{"compound": "Al7 Na2 P9 Zn2", "space_group": "P3m1", "method": "r2SCAN+rVV10", "net spin moment [μB/atom]": 0.00}
{"compound": "(001) Ga1 Ge1 V1 surface", "space_group": "Fdd2", "method": "r2SCAN", "surface energy per unit area [J/m2]": 1.54}
{"compound": "Sb2 Te3 Zn4", "space_group": "P2221", "method": "r2SCAN+rVV10", "formation energy from the elements [eV per atom]": -0.33}
{"compound": "V14Mo14O76Te", "space_group": "P1", "method": "r2SCAN+rVV10", "remark": "the magnetic order is undecided", "site magnetic moment (max.) [μB]": 0.62, "magnetization [T]": 0.03}
{"compound": "Ba2NiScSbO3", "space_group": "P4/nmm", "system": "(001) surface, no spin", "method": "r2SCAN+rVV10", "surface energy per unit area [J/m2]": 0.74}
{"compound": "Al4 Ba1 O7", "space_group": "Pmn21", "method": "HSE06", "n-type Fermi surface complexity factor Nv*K* from HSE06": 1, "HSE06 conduction-band effective mass in the light-mass direction [m₀]": 0.42, "HSE06 electron effective mass along the heaviest direction [m₀]": 0.43, "min[E_CB2(k) − E_CB1(k)] for k near the CBM (HSE06) [eV]": 1.09, "assured HSE06 conduction-band complexity factor": 1, "assured electron density-of-states effective mass (HSE06) [m₀]": 0.41}
{"compound": "(210) In2 Li1 Pd1 surface", "space_group": "Fm-3m", "method": "r2SCAN+rVV10", "work function [eV]": 3.69}
{"compound": "C17H23", "space_group": "P-3", "method": "r2SCAN+rVV10", "net spin moment [μB/atom]": 0.00}
{"compound": "O8 Ru2 Sr1", "space_group": "I-4", "method": "r2SCAN", "cell volume per atom [Å3/atom]": 16.2}
{"compound": "Al3 Ca1 O16 Rb1 Si5", "space_group": "P3", "method": "r2SCAN+rVV10", "formation energy from the elements [eV per atom]": -3.14}
{"compound": "(110) Co1 Sc1 Te1 surface", "space_group": "F-43m", "system": "spin-restricted", "method": "r2SCAN", "surface energy per unit area [J/m2]": 1.26}
{"compound": "C4 Si3 Ti1", "space_group": "R3m", "method": "r2SCAN", "modulus of rigidity [GPa]": 134, "Young's modulus of elasticity [GPa]": 334}
{"compound": "BaMgF4", "space_group": "Cmc21", "method": "r2SCAN+rVV10", "formation energy from the elements [eV per atom]": -4.06}
{"compound": "Cl10 Cr2 F2 K1 Tl3 V2", "space_group": "P1", "system": "gap: HSE06, wavelength: 589, thickness: 500", "method": "r2SCAN with independent particles and HSE06's gap, at 589 nm", "refractive index n at 589 nm (below the direct band gap)": 1.87, "birefringence Δn at 589 nm for a photon energy below the direct gap": 0.081}
{"compound": "HfGe7Se16", "space_group": "P-4", "method": "r2SCAN+rVV10", "formation energy from the elements [eV per atom]": -0.39}
{"compound": "Mg1 O9 Zr4", "space_group": "C2/m", "method": "r2SCAN", "bulk elastic modulus [GPa]": 171}
{"compound": "Mg23RuMo8O48", "space_group": "P1", "method": "HSE06", "net spin moment [μB/atom]": 0.00}
{"compound": "B8 C4 Nb3 Ti5", "space_group": "R3m", "system": "spin-restricted", "method": "r2SCAN", "formation energy from the elements [eV per atom]": -0.96}
{"compound": "Co1 Ni3 Pt2", "space_group": "P2/m", "method": "r2SCAN", "formation energy from the elements [eV per atom]": -0.08}
{"compound": "Hf2Hg", "space_group": "I4/mmm", "method": "r2SCAN", "average surface energy γ_avg of the Wulff particle [J/m2]": 1.73, "dominant facet family's share of the equilibrium crystal shape (ECS) area [%]": 34, "flatness of the equilibrium crystal shape": 1.15, "equilibrium crystal shape (ECS) elongation": 1, "Wadell sphericity of the Wulff polyhedron": 0.96, "5 nm particle formation energy [eV per atom]": 0.123}
{"compound": "Bi1 La1 Na1 O6 Sc1", "space_group": "Pc", "method": "r2SCAN", "D_calc [g/cm^3]": 6.36, "energy above the lowest-energy combination of other phases [meV/atom]": 18, "E_coh [eV per atom]": 5.38}
{"compound": "MnFe5Si4", "space_group": "C2/m", "system": "(001) surface", "method": "r2SCAN", "work function [eV]": 4.24}
{"compound": "(210) Au1 Nb6 Pd1 surface", "space_group": "Pm-3", "method": "r2SCAN", "surface energy per unit area [J/m2]": 2.40}
{"compound": "N13 V12", "space_group": "P-6m2", "method": "r2SCAN", "formation energy from the elements [eV per atom]": -1.23}